First-principles data

* 3C-SiC (space group F-43m), Co on C's site: DD-RSH-CAM (remark: a lower state may be missing; a charge may not be stable; a further charge may be stable; this method missed its lab check) lower limit of the stable charge states -1 e
* TiSi2 (space group Fddd), Ga on Si's site, with a the shortest axis and c the longest: RPBE + defect scattering theory (remark: not checked against measurements) orientationally averaged specific residual resistivity (dilute limit) 2.47 μΩ cm per at.%
* gaseous PH2(CF3), name: (trifluoromethyl)phosphine: CCSD(T)//ωB97X-D3(BJ) (remark: not checked against measurements) ionization energy (adiabatic) 10.29 eV
* one Al atom on suspended single-layer h-BN with a 21.8° tilt GB made of 5-7 rings, B-B bonded: HSE06+rVV10 on r2SCAN+rVV10 geometries (remark: not checked against measurements) energy barrier for penetration through the sheet from above, measured from the landing site 3.27 eV, out-of-plane diffusion barrier across the sheet from the bottom side, from the landing site 3.05 eV
* amorphous oxide of Ga and Zn in the atomic ratio 1:1, O atom (neighbours Zn at 1.96 Å (which has 3 O), Zn at 2.03 Å (4 O), Zn at 2.05 Å (4 O), Zn at 2.22 Å (4 O); 4.25 Å from the defect) at an O vacancy holding one H (charge 0; as H on metal; the missing O was bonded to 1 Ga and 3 Zn; nearest metals Ga at 1.9 Å, Zn at 2.4 Å, Zn at 2.6 Å, Ga at 2.8 Å and Zn at 2.9 Å): LAK on r2SCAN geometries (remark: not checked against measurements; a learned potential made the glass; this form is never the stable one in HSE06) ¹⁷O isotropic hfcc -45.4 MHz, ¹⁷O hyperfine coupling A_xx (smallest-magnitude principal value) -29.3 MHz, oxygen-17 principal hyperfine parameter A of intermediate magnitude -29.6 MHz, largest-magnitude principal value of the ¹⁷O hyperfine tensor -77.2 MHz
* Ge dangling bond (backed by two Si and one Ge) with added F near the interface of SiO2 on relaxed Si0.25Ge0.75(001), 1.4 Å from interface 1 on the Si0.25Ge0.75 side: hybrid DFT (HSE06) (remark: one site in one model; the site was built around H, so may be tight; a lower structure may be missing; not checked against measurements) binding energy of F relative to a free F atom (positive if bound), charge state 0 before and after binding 4.56 eV, energy gain upon attaching an isolated fluorine atom with the electron chemical potential at the VBM of Si0.25Ge0.75 4.56 eV, E_bind(F) (isolated-atom reference, exothermic positive, E_F at midgap of Si0.25Ge0.75) 4.56 eV, BE w.r.t. free F atom (positive = bound, E_F at Si0.25Ge0.75 CB edge) 4.24 eV
* β-silicon nitride, Vac_N-Si_N, N sites: CN = 3 to Si, d_avg = 1.73 Å, and CN = 3 to Si, d_avg = 1.74 Å, M = 0 μB (q = 0), 1 μB (q = -1), metastable at q = -1: DD-r2SCAN (remark: one charge is never the lowest (negative U); from an extrapolated curve; such barriers missed their lab check, and real ones can be far lower) classical barrier to electron trapping by the defect in charge state 0, from configuration-coordinate curves 1.45 eV
* gas-phase reaction Rh(hfac)3 + H2 → RhH(hfac)2 + Hhfac, hfac: hexafluoroacetylacetonato: transition-state theory on PBE0-D3(BJ) (remark: not checked against measurements; oxidative addition wasn't searched) decadic logarithm of the rate per molecule (s⁻¹) at T = 200 °C with 100 Pa of the co-reactant -11.6, decadic logarithm of the rate per molecule (s⁻¹) at T = 300 °C with 100 Pa of the co-reactant -8.6, decadic logarithm of the rate per molecule (s⁻¹) at T = 400 °C with 100 Pa of the co-reactant -6.5
* Rh (space group Fm-3m), (354) surface, unreconstructed, vicinal to (111): RPBE on rescaled PBEsol geometries (remark: not checked against measurements) surface formation energy 2.04 J m⁻²
* TiCl4 on the pristine bixbyite In2O3 (111) surface, coverage 0.56 per nm², reacted: split into TiCl3 (on In and O) and Cl (on In), 1 Ti-Cl bond opened: r2SCAN+rVV10 (remark: not checked against measurements; other products may be lower) reactive adsorption energy from the gas (negative if exothermic) -3.20 eV
* gas-phase dissociative electron attachment e⁻ + GaCl2(NMe2) → GaCl(NMe2)⁻ + Cl: r2SCAN-D4//ωB97X-D3(BJ) (remark: not checked against measurements) thermochemical threshold at 0 K 2.03 eV
* Al0.67Sc0.33N in the NaCl (B1) structure containing 8.33% yttrium on the metal sites, no applied stress, one SQS realization with cell contents Al28Sc16Y4N48: r2SCAN+rVV10 N effective coordination number 5.6, average bond length l_av of N 2.125 Å
* amorphous InGaZnO4, Zn atom (neighbours O at 1.89, 1.93 and 1.99 Å; nearest metal Ga at 2.91 Å; 2.24 Å from the defect) at an O vacancy (charge +1; the missing O was bonded to 2 In, 1 Ga and 1 Zn; nearest metals In at 2.0 Å, Zn at 2.2 Å, Ga at 2.3 Å, In at 2.8 Å and Zn at 3.2 Å): LAK on r2SCAN geometries (remark: not checked against measurements; a learned potential made the glass; it may ionize in a larger cell; the isotropic part lacks core polarization; this form is never the stable one in HSE06) zinc-67 isotropic hyperfine constant 51.8 MHz, principal ⁶⁷Zn HFCC (smallest in magnitude) 45.2 MHz, ⁶⁷Zn HFC tensor principal value of intermediate magnitude 47.9 MHz, ⁶⁷Zn hyperfine principal value (largest in magnitude) 62.4 MHz
* one H2O molecule on free-standing monolayer 1H-WSe2 with two Se vacancies, one in each face and as close as they can be, dissociated and chemisorbed: r2SCAN+rVV10 (remark: one such state, which may not be the lowest) COM–sheet midplane separation 0.77 Å, lateral center-of-mass offset from the defect center 0.01 Å, Bader charge of the molecule's atoms together -1.78 e, shortest interatomic distance between the molecule's oxygen and the sheet's tungsten 2.01 Å, shortest interatomic distance between the molecule's hydrogen and the sheet's tungsten 1.77 Å, longest O-H distance between the molecule's formerly bonded atoms 2.400 Å
* amorphous SiO2 with 4.1 OH per nm², tricarbonyl(trimethylenemethane)ruthenium adsorbed on a full inhibitor layer of (3-aminopropyl)triethoxysilane (bound by APTES + H* → SiC7H18NO2* + C2H6O; 1.4 per nm²), less one molecule per cell,, 1.45 nm² cell: transition-state theory on ωB97M-V//r2SCAN+rVV10 (remark: not checked against measurements; one patch of a glass that a learned potential made; the slab has a lower form; with estimated vibrations) Arrhenius E_a for molecular desorption at 250 °C 0.69 eV, 150 °C rate constant for desorption as the intact molecule, as log10(k/s⁻¹) 9.4, 250 °C rate constant for desorption as the intact molecule, as log10(k/s⁻¹) 10.9, 350 °C rate constant for desorption as the intact molecule, as log10(k/s⁻¹) 12.0
* decomposition of adsorbed Mo(NH3)(OH) to adsorbed Mo(NH3) and OH over the Mo/N-terminated (001) surface of β-Mo2N: optB88-vdW//rev-vdW-DF2 (remark: this method puts whole depositions too far uphill) ΔE_rxn (species adsorbed separately) 0.53 eV